Compound & Symmetry & Theory & Wavelength of the reflectance dip [nm] & Reflectivity at the dip [%] \\
\hline
Rh$_{2}$FeSn & I4/mmm & r2SCAN meta-GGA & 720 & 49 \\